Calculated properties

Formula; Symmetry; Theory; Remark; ΔE_f [eV atom⁻¹]
BaSc2TiO6; Imm2; DFT-PBE; doubtful: it includes the strain energy of another functional's geometry; -3.13
Hf2WTiO8; Cmmm; DFT-PBE; doubtful: it includes the strain energy of another functional's geometry; -2.80
TiSiGe; F222; DFT-PBE; -; -0.46
MgCd2Hg3S6; P3m1; DFT-PBEsol; -; -0.53
PbSiCSn; R3m; rev-vdW-DF2; -; 0.45
TiReSe4; P21/m; optB88-vdW; -; -0.71
BiAsN2F2; C2/c; PET-MAD-S 1.6+D3(BJ) (machine-learned potential); -; -0.73
Ag2MnO3; Cmc21; PBE+U; -; -0.87
NaCoF3; Cmcm; WC; doubtful: it includes the strain energy of another functional's geometry; -2.06
PbTiN2; P4/nmm; DFT-r2SCAN; -; -0.78
Ta2NbVO10; Pm; DFT-PBE; -; -2.66
Li2CuMn3O8; R-3m; PBE+U; -; -1.86